Q: What does r2SCAN give for V₂OF₅ [P1]?
A: The net moment is 0.38 μB/atom.

Q: What does r2SCAN+U give for CaCo₂O₄ [Pnma]?
A: The net moment is 0.00 μB/atom.

Task: estimate the r2SCAN result for V₂ZnC MAX phase.
Answer: net moment 0.00 μB/atom

Task: estimate the HSE06 result for TiMoN₂ [P6₃/mmc].
Answer: net moment 0.12 μB/atom

Q: What does r2SCAN give for Sr₄RhPt [C2/c]?
A: The net moment is 0.00 μB/atom.

Task: estimate the r2SCAN result for LuBiO₂ [R3̄m].
Answer: net moment 0.00 μB/atom

Q: What does r2SCAN give for Sr2Ir3Ga9 [C2/c]?
A: The net moment is 0.00 μB/atom.

Q: What does HSE06 give for Mg₂Zn₃TeS₄ [I4̄m2]?
A: The net moment is 0.00 μB/atom.

Task: estimate the r2SCAN result for PaRu2 [Cmmm].
Answer: net moment 0.00 μB/atom

Q: What does r2SCAN+U give for SrSCl [C2/m]?
A: The net moment is 0.00 μB/atom.

Task: estimate the r2SCAN result for ZrTa₂C [Cmmm].
Answer: net moment 0.00 μB/atom

Q: What does r2SCAN give for La2Ni2Au [Cmmm]?
A: The net moment is 0.00 μB/atom.

Q: What does r2SCAN give for Y₈TiN₆ [R3̄]?
A: The net moment is 0.00 μB/atom.

Q: What does HSE06 give for Na₂ZnO₂ [P2₁/c]?
A: The net moment is 0.00 μB/atom.

Task: estimate the r2SCAN+rVV10 result for Ag₂InBS₄ [I4̄].
Answer: net moment 0.00 μB/atom

Task: estimate the optB86b-vdW result for SrSn₃Se₄ [R3̄m].
Answer: net moment 0.00 μB/atom

Task: estimate the r2SCAN result for LiNiSn₂ [Fm3̄m].
Answer: net moment 0.00 μB/atom

Q: What does r2SCAN+rVV10 give for ordered BeTe₀.₇₅S₀.₂₅ [P4̄m2]?
A: The net moment is 0.00 μB/atom.

Task: estimate the HSE06 result for Y₃GaS₂ [C2/m].
Answer: net moment 0.00 μB/atom

Q: What does r2SCAN+rVV10 give for TaNb₄Sb₂ [I4/mmm]?
A: The net moment is 0.00 μB/atom.

Task: estimate the r2SCAN result for PdSb₃ [Im3̄].
Answer: net moment 0.00 μB/atom

Q: What does r2SCAN+rVV10 give for Cd5Se4S [Imm2]?
A: The net moment is 0.00 μB/atom.

Q: What does PBE0 give for Ca₅(BO₃)₃F [Cm]?
A: The net moment is 0.00 μB/atom.

Task: estimate the r2SCAN result for Li₃Ni₂Al₃ [P6̄2m] (remark: the magnetic order is undecided).
Answer: net moment 0.02 μB/atom

Q: What does r2SCAN give for Cr3S4-type FeTi₂S₄ [C2/m]?
A: The net moment is 0.31 μB/atom.

Q: What does optB86b-vdW give for CaAuIn₂ [Cmcm]?
A: The net moment is 0.00 μB/atom.

Q: What does r2SCAN give for LuAuO2 [R-3m]?
A: The net moment is 0.00 μB/atom.

Q: What does rev-vdW-DF2 give for Cs₆HgO₂ [P3̄1m]?
A: The net moment is 0.00 μB/atom.

Q: What does r2SCAN+rVV10 give for InSnSb [Pnma]?
A: The net moment is 0.00 μB/atom.

Q: What does r2SCAN+rVV10 give for Zr₅CuBi₃ [P6₃/mcm]?
A: The net moment is 0.00 μB/atom.

Q: What does r2SCAN give for ZrGe2 [Cmcm]?
A: The net moment is 0.00 μB/atom.

Q: What does r2SCAN give for BeCdSi₂As₄ [I4̄]?
A: The net moment is 0.00 μB/atom.